Computed values

When Rb3MoI6 (Fm-3m) (at 15 GPa) is calculated with DFT-PBEsol, the length of lattice vector a is 10.75 Å, the mass density is 5.958 g cm⁻³, the mean nearest-neighbour distance is 2.836 Å and the average Rb-site bond length (first coordination sphere) is 3.604 Å.
We ran r²SCAN+rVV10 on Ge4SSe2Te (Pm) and found that its hole eff. mass (directional harmonic avg.) is 0.299 m_0.
When Ni₂Na₂K₄O₅ (P4₂/mnm) is calculated with PBE+U, the net spin moment is 0.00 μB/atom.
When TiKOSe (Pmm2) (-1.5% (100) biaxial strain) is calculated with DFT-PBEsol, the maximum distance from O to its first-shell neighbors is 1.914 Å and the strain along the (100) plane normal is 0.890 %.
When HgLi₂I₄ (I4̄) is calculated with PET-OMat-S+D3(BJ) (machine-learned potential), the single-crystal elastic constant C44 is 7.95 GPa, the polycrystalline Poisson's ratio ν (Hill average) is 0.337, the longitudinal wave velocity of the polycrystalline aggregate is 2.135 km s⁻¹, the polycrystalline transverse sound velocity is 1.058 km s⁻¹ and the θ_D from the mean sound velocity is 108.4 K.
We ran DFT (r2SCAN) on ThGa2C (R-3m) and found that its lowest zone-centre optic mode frequency (negative when imaginary) is -254.5 cm⁻¹.
When MnZnTe₂ (C2/m) is calculated with DFT-PBE, the average nearest-neighbor distance at the 6-coordinate Zn site is 2.910 Å.
We ran DFT-PBEsol on ZrW3TiC5 (R3m) (at 6 GPa) and found that its average DOS within approximately ±0.2 eV of the Fermi level is 0.426 states/eV per atom.